First-principles data

When Ba1 Ge2 O6 Zn1 (R-3, No. 148) is calculated with PBEsol+D3(BJ)+U, the electron effective mass m* is 0.38 m_e.
When Hf7 Ta1 (I4/mmm, No. 139) (fixed TaNb7 cell) is calculated with rev-vdW-DF2, the N(E) within ~0.2 eV of EF is 1.275 states/eV per atom.